| Compound | System | Method | Remark | Result |
|---|---|---|---|---|
| HCHO* dissociation to HCO* + H* on F/Ru(0001) with 11.8 F atoms/nm² | 1.02 nm² cell | rev-vdW-DF2 | not checked against measurements | ΔE_rxn (species adsorbed separately) 0.84 eV |
| COOH* dissociation to COH* + O* at the (100) surface of rhodium | - | r2SCAN+rVV10//rev-vdW-DF2 | not checked against measurements | ΔE_rxn (species adsorbed separately) 0.03 eV |
| SiHOC(CH3)(CHC(CH3)(O))* → acac* + SiH* on Ir(100) | acac: acetylacetonate | optB88-vdW//rev-vdW-DF2 | not checked against measurements | ΔE_rxn (species adsorbed separately) -0.45 eV |
| amorphous Si3N4 with 4.3 NH2 and 4.3 NH per nm² | etch step (*N)3Si(NH2) + HF(g) + HF(g) → (*N)3SiF + HF(g) + NH3(g) (HF replacing NH2, with a second HF as the proton's relay), at a site where one Si atom starts bonded to N at 1.73, N at 1.73, N at 1.79, N at 1.79 Å, 1.16 nm² cell | HSE06-D3(BJ)//r2SCAN+rVV10 | not checked against measurements; its edge-sharing tetrahedra may be unusually reactive; one patch of a glass that a learned potential made; one site of one small amorphous model; the surface is metastable, as it has a lower form | energy of the separated products relative to the separated reactants -0.97 eV; E(adsorbed products) − E(separated reactants) -1.92 eV; total desorption energy of both gaseous products 0.94 eV |
| elementary step CHCHCCHC* → CHCHCCC* + H* at the Co/Si-terminated (110) surface of CoSi2 | - | RPBE//rev-vdW-DF2 | not checked against measurements | ΔE_rxn (species adsorbed separately) 0.56 eV |
| elementary reaction Si3H8* → SiH3SiH2SiH2* + H* on Si-terminated WSi2(112) (tetragonal phase) at a preadsorbed Si coverage of 14.5 nm⁻² | 1.24 nm² cell | rev-vdW-DF2 | not checked against measurements; the surface itself rearranges; the layer rearranges into a lower form than its reference; an adsorbed state may be short-lived; the search may have missed a lower arrangement of the layer | ΔE_rxn (species adsorbed separately) -1.18 eV |
| Si(110) with a single hydrogen atom chemisorbed on each first-layer silicon atom | etch step (*Si)(*SiH)2SiH + H2O2(g) → (*SiH)2SiH(OH) + *Si(OH) (H2O2 breaking the Si-Si back bond), 1.25 nm² cell | HSE06-D3(BJ)//r2SCAN+rVV10 | not checked against measurements | product energy relative to the separated reactants -4.19 eV |
| CNH* → CN* + H* step on the (001) face of Al/Cu-terminated η2-CuAl, indexed with b < c < a | - | RPBE//rev-vdW-DF2 | not checked against measurements | ΔE_rxn (species adsorbed separately) -0.76 eV |
| amorphous silicon oxycarbide with 9% C and no H (modelled as Si42C10O64) | reaction Si-C + H2S → Si-SH + H-C of one molecule with one Si-C bond, lowest found in a search over such bonds | r2SCAN+rVV10 | this method missed its lab check on reaction energies; the glass is a bond-switching model | ΔEr with respect to the isolated gas molecule and the empty glass host (exothermic if < 0) -2.01 eV |
| the reaction TiF4* + H* → TiF3* + HF* on Si/Ti-terminated Ti5Si3(0001) | - | rev-vdW-DF2 | this method puts whole depositions too far uphill; the program warned about an electronic state | ΔE_rxn (species adsorbed separately) 2.15 eV |
| the reaction CN* → C* + N* on Al/Co-terminated CoAl(110) precovered with 6.6 AlCl per nm² | 0.91 nm² cell | r2SCAN+rVV10//rev-vdW-DF2 | not checked against measurements; an adsorbed state may be short-lived; the slab's lower magnetic state isn't used | ΔE_rxn (species adsorbed separately) 0.33 eV |
| adsorbate-free GaN(10-10) | etch step (*N)2(*NH)GaBr → the surface without it + GaBr(g) (GaBr leaving; once the site has reacted with 1 HBr), 0.99 nm² cell | rev-vdW-DF2//r2SCAN+rVV10 | not checked against measurements; it's only for a move to another site | ΔE_rxn to the adsorbed (pre-desorption) products 3.16 eV |
| Al(Me-amd)(C2H5)2(ads) → Al(C2H5)2(ads) + Me-amd(ads) on RuAl(110) (Al/Ru-terminated) | Me-amd: N,N'-dimethylacetamidinate | rev-vdW-DF2 | this method puts whole depositions too far uphill | ΔE_rxn (species adsorbed separately) -0.04 eV |
| carbon-doped oxide (SiCOH) with one CH3 for every three Si (amorphous Si30C10O55H30 model) | reaction Si-O + H2S → Si-SH + H-O of one molecule with one Si-O bond, lowest found in a search over such bonds | r2SCAN+rVV10 | this method missed its lab check on reaction energies; the glass is a bond-switching model | ΔEr with respect to the isolated gas molecule and the empty glass host (exothermic if < 0) -0.02 eV |
| the reaction Al(Me-amd)Cl2* → Al(Me-amd)Cl* + Cl* on Al-terminated Ni2Al3(10-11) | Me-amd: N,N'-dimethylacetamidinate | r2SCAN+rVV10//rev-vdW-DF2 | this method puts whole depositions too far uphill | ΔE_rxn (species adsorbed separately) -0.33 eV |
| clean Pt(111) | reaction C5H5* → C5H4* + H* (ligand's decomposition on a metal; following CpH → C5H5* + H), 1.07 nm² cell | r2SCAN+rVV10 | not checked against measurements; its electronic state is in doubt | reaction energy (ΔE_rxn) 0.96 eV; reaction energy into the product at the optimal site identified 0.77 eV |
| clean rutile SnO2(110) surface | etch step *Sn + *OH + HCl(g) → *Sn-Cl + H2O(g) (HCl turning OH into H2O; once the site has reacted with 1 HCl), 1.29 nm² cell | RPBE//r2SCAN+rVV10 | not checked against measurements; sensitive to the slab's thickness | E_rxn (non-interacting products minus non-interacting reactants) 1.00 eV; rxn energy (sep. reactants → sep. products, best site found) 0.19 eV; final-state energy relative to the separated reactants (products still adsorbed) -0.38 eV |
| dissociation of adsorbed Al(N(CH3)2)Cl into adsorbed AlCl and adsorbed N(CH3)2 on Al-terminated D023-ZrAl3(110) | - | r2SCAN+rVV10//rev-vdW-DF2 | this method puts whole depositions too far uphill | ΔE_rxn (species adsorbed separately) 0.11 eV |
| a-SiOₓ (x = 1.5, Si44O66 model) | reaction Si-O + H2 → Si-H + H-O of one molecule with one Si-O bond, at one 1.66 Å bond picked for a low transition state, with the attacked Si bonded to 2 O and 2 Si, and the leaving O to 2 Si at an angle of 147° to the bond | r2SCAN+rVV10 | this method missed its lab check on reaction energies; the glass is a bond-switching model | ΔEr with respect to the isolated gas molecule and the empty glass host (exothermic if < 0) 0.97 eV |
| reaction SiH3Cl* → SiH3* + Cl* on Ni-terminated δ-Ni2Si(100) (axes b < a < c) precovered with 5.7 Cl per nm² | 1.05 nm² cell | RPBE//rev-vdW-DF2 | not checked against measurements; the layer rearranges into a higher form than its reference, and a lower one may exist | ΔE_rxn (species adsorbed separately) 0.15 eV |
| hydroxylated hexagonal La2O3(0001) with a surface OH concentration of 10.0 × 10¹⁴ cm⁻² | reaction O-H* + O-La(iPrCp)2* → (O)2La(iPrCp)* + iPrCpH (later ligand exchange; following O-H* + La(iPrCp)3 → O-La(iPrCp)2* + iPrCpH; the grafted La is bonded to one O and two OH of the surface), 1.20 nm² cell | ωB97M-V//r2SCAN+rVV10 | not checked against measurements | energy change of reaction, final state = separated products 2.00 eV; reaction energy to the separated products at the best site found 1.93 eV; reaction energy with products still adsorbed 0.88 eV; desorption energy of the gas-phase product 1.12 eV |
| HfBr* + H* → Hf* + HBr* on Si-terminated HfSi(210) (axes b < c < a) | - | optB88-vdW//rev-vdW-DF2 | this method puts whole depositions too far uphill | ΔE_rxn (species adsorbed separately) 2.45 eV |
| *CH3CHCH2 → *CH3CHCH + *H on NiAl(100) (Al-terminated) | - | r2SCAN+rVV10//rev-vdW-DF2 | not checked against measurements | ΔE_rxn (species adsorbed separately) 0.10 eV |
| Ta(CH3)(NH2)Cl2(ads) → Ta(CH3)Cl2(ads) + NH2(ads) on ε-TaN(10-11) (N termination) | - | RPBE//rev-vdW-DF2 | this method puts whole depositions too far uphill | ΔE_rxn (species adsorbed separately) -0.73 eV |
| α-cristobalite SiO2(101) surface with 4.9 single silanol groups/nm² | reaction O-Al(iBu)2* + NH3 → O-Al(iBu)(NH2)* + isobutane (co-reactant's ligand exchange; following O-H* + Al(iBu)3 → O-Al(iBu)2* + isobutane; the grafted Al is bonded to one O and one OH of the surface), 1.63 nm² cell | RPBE//r2SCAN+rVV10 | not checked against measurements | E_rxn (non-interacting reactants to non-interacting products) -0.92 eV; E_rxn at the preferred site among those considered (non-interacting reactants to non-interacting products) -1.40 eV; energy change on going from infinitely separated reactants to surface-bound products, before any desorb -0.48 eV; E_des of the gas-phase product -0.44 eV |
| AlCl3I* → AlCl2I* + Cl* step on the (101) face of Al/Cu-terminated θ-CuAl2 | - | RPBE//rev-vdW-DF2 | this method puts whole depositions too far uphill | ΔE_rxn (species adsorbed separately) -0.72 eV |
| glassy MgSiO3 | reaction Mg-O + NH3 → Mg-NH2 + H-O of one molecule with one Mg-O bond, at one 1.88 Å bond picked for a low product, with the attacked Mg bonded to 4 O, and the leaving O to 1 Si and 2 Mg at angles of 118° and 119° to the bond | r2SCAN+rVV10 | this method missed its lab check on reaction energies; a learned potential made the glass; other bonds change too; the search is unsure in glasses with a metal; the attacked bond doesn't fully break | ΔEr with respect to the isolated gas molecule and the empty glass host (exothermic if < 0) -0.56 eV |
| fluorinated rutile TiO2(110) surface with 5.2 terminal and 5.2 bridging F atoms per nm² | etch step *TiF + *O + HF(g) + H2O(g) → *TiF-F + *O-H + H2O(g) (HF splitting its H-F bond over TiF and O, with H2O as the proton's relay), 1.15 nm² cell | r2SCAN+rVV10 | not checked against measurements; sensitive to the slab's thickness; the product is barely a minimum; the surface is metastable, as it has a lower form | E(adsorbed products) − E(separated reactants) -0.07 eV |
| CH2CCH2O* dissociation to CH2CCH2* + O* at the (0001) surface of cobalt | - | optB88-vdW//rev-vdW-DF2 | not checked against measurements; the program warned about an electronic state | ΔE_rxn (species adsorbed separately) -0.61 eV |
| elementary step HfF3* → HfF2* + F* at the Hf/N-terminated (100) surface of HfN | - | RPBE//rev-vdW-DF2 | this method puts whole depositions too far uphill | ΔE_rxn (species adsorbed separately) 0.28 eV |
| the reaction CH2CH* → C2H2* + H* on Al/Rh-terminated RhAl(110) precovered with 15.8 Al per nm² | 1.01 nm² cell | RPBE//rev-vdW-DF2 | not checked against measurements; the surface itself rearranges | ΔE_rxn (species adsorbed separately) 0.54 eV |
| glassy CaMgSi2O6 | reaction Ca-O + HF → Ca-F + H-O of one molecule with one Ca-O bond, at one 2.26 Å bond picked as typical, with the attacked Ca bonded to 6 O, and the leaving O to 1 Si and 3 Ca at angles of 90°, 117° and 127° to the bond | r2SCAN+rVV10 | this method missed its lab check on reaction energies; a learned potential made the glass; other bonds change too; the search is unsure in glasses with a metal; the molecule falls apart with no barrier; the attacked bond doesn't fully break; includes a lasting rearrangement of the glass | ΔEr with respect to the isolated gas molecule and the empty glass host (exothermic if < 0) -0.13 eV |